First-principles data

Crystal; Space group; Method; Formation energy [eV/atom]
rhombohedral Bi₃InSe₆; R3m, #160; HSE06+D3; -0.5
trigonal YAgScGaO₅; P31m, #157; DFT-r2SCAN; -2.8
monoclinic CsHf₂Te₄; P2/m, #10; r²SCAN+rVV10; -1.1
tetragonal NaNi₇Bi; P4/nmm, #129; r²SCAN+rVV10; 0.0
tetragonal HfZr₂GeO₈; I-42m, #121; DFT-r2SCAN; -3.3
monoclinic Ti₃Al₇Ge₂; C2/m, #12; DFT-r2SCAN; -0.4
Mg7Nb18O36; Pm; DFT-r2SCAN; -2.7
tetragonal La₂Rh₂In; P4/mbm, #127; DFT-r2SCAN; -0.8
Heusler Co₂MnSb; -; DFT-r2SCAN; -0.2
Mn5Ga2Al; I4/mmm; DFT-r2SCAN; -0.2
trigonal Mg₅Sc₁₀Zr₂Te₂₁Se₃; P3m1, #156; r²SCAN+rVV10; -1.3
tetragonal CsCuSnS₃; P4/mcc, #124; DFT-HSE06; -0.7
tetragonal YAgO₂; I4₁/amd, #141; DFT-r2SCAN; -2.4
hexagonal Hf₄GaSn₂N₂; P6₃/mmc, #194; DFT-r2SCAN; -1.0
Zr2MoAl3; P4/mmm; DFT-r2SCAN; -0.3
CaLuSi2; Pmma; DFT-r2SCAN; -0.7
tetragonal YPdPt₂; P4/mmm, #123; DFT (LDA); -1.0
rhombohedral LuPa₃N₄; R-3m, #166; DFT-r2SCAN; -1.8
cubic Y₄N₃F₃; I2₁3, #199; DFT-r2SCAN; -2.8
Ta4Bi2P3; P63/mmc; r²SCAN+D4; -0.6
trigonal Au₂ScInO₄; P-3m1, #164; DFT-HSE06; -1.7
monoclinic CsInSb; C2/m, #12; r²SCAN+rVV10; -0.5
triclinic Cs₂Ni₅Al₂O₆(AsO₄)₂; P-1, #2; r²SCAN+U+rVV10; -1.9
hexagonal Mg₃CdTe₄; P6₃/mmc, #194; r²SCAN+rVV10; -0.8
monoclinic Li₂HfSe₃; C2/m, #12; DFT-r2SCAN; -1.5
hexagonal Th₃ScAl₈; P6/mmm, #191; DFT-r2SCAN; -0.4
SnClF3; I41/a; DFT-r2SCAN; -2.2
orthorhombic CaPb₂S₃; Immm, #71; r²SCAN+rVV10; -1.3
orthorhombic CaSnTeO₆; Pna2₁, #33; r²SCAN+rVV10; -2.0
Ti2InO; P-3m1; DFT-r2SCAN; -1.4
orthorhombic RbTa₂S₄; Pmmn, #59; DFT-r2SCAN; -1.4
Zr2CCl; R-3m; r²SCAN+rVV10; -1.2